First-principles data

| crystal | system | method | remark | result |
|---|---|---|---|---|
| hydroxyl-terminated α-Al₂O₃(0001) (15.3 μ-OH/nm²) | band of the Ti-O stretch of O bonded to two Al and Ti (mixed with the Al-O stretch of O bonded to two Al and Ti; one mode per cell) at the reacting site after the step O-SiMe3* + TiCl4 → O-TiCl3* + SiMe3Cl (earlier: SiMe3(NMe2) binds at O-H and loses NMe2 as HNMe2), 1.4 nm² cell | DFT-PBEsol | not checked against measurements; the product may have lower forms; rough, from few k-points | sum of the two in-plane components of the infrared intensity per cell 150 km/mol |
| the reaction SiH3CH3* → SiH2CH3* + H* on Ni/Si-terminated NiSi(111) precovered with 1.9 (EtCp) per nm² | 1.54 nm² cell | RPBE//rev-vdW-DF2 | no saddle was found on the path; it binds differently on the clean surface; the clean surface's cell may differ in width; the top lies below the separated reactants or products | ΔE_max of the proposed path (covered − clean surface, gas-phase reference) -0.07 eV |